Calculated properties

formula & case & method & remark & result \\
\hline
α-cristobalite SiO2(101) with 4.9 single silanols per nm² & reaction O-TaCl2(OH)2* + H2O → O-TaCl(OH)3* + HCl (co-reactant's ligand exchange; following O-H* + TaCl5 → O-TaCl4* + HCl and then O-TaCl4* + H2O → O-TaCl3(OH)* + HCl and then O-TaCl3(OH)* + H2O → O-TaCl2(OH)2* + HCl; the grafted Ta is bonded to one O and one OH of the surface), 1.63 nm² cell & rev-vdW-DF2//r2SCAN+rVV10 & not checked against measurements & initial-state adsorption energy ΔE$_{ads}$ (negative if energetically favourable) -0.79 eV; reaction energy from separated reactants to separated products 0.59 eV; final-state energy with the by-product desorbed, referenced to the isolated reactants (best site found) 0.12 eV; net energy change for adsorption plus surface reaction, starting from separated reactants and excluding product desorption 0.04 eV; ΔE for desorption of the volatile product 0.55 eV \\
F-terminated Si(100)-(2×1), one F per dimer atom & etch step (*Si)SiF3 + Br(g) → *Si• + SiBrF3(g) (Br• breaking the last Si-Si back bond; once the site has reacted with 2 F2), 1.18 nm² cell & RPBE//r2SCAN+rVV10 & not checked against measurements; without the halogen atom's spin-orbit coupling & initial-state adsorption energy E$_{ads}$ (negative values indicate binding) 0.06 eV; reaction energy from the separated reactants to the separated products -2.49 eV \\
Ge(111):H with one H per top Ge & etch step (*Ge)3Ge(OCH3) + HCl(g) → (*Ge)2GeCl(OCH3) + *GeH (HCl breaking the Ge-Ge back bond), 1.25 nm² cell & rev-vdW-DF2//r2SCAN+rVV10 & not checked against measurements & initial-state adsorption energy E$_{ads}$ (negative values indicate binding) -0.43 eV; E(product) − E(separated reactants) 0.22 eV \\